PbHfSr2O6 in Fm-3m, #225 (under an applied pressure of 4.5 GPa) was studied in r2SCAN, where its volume equals 14 Å³/atom.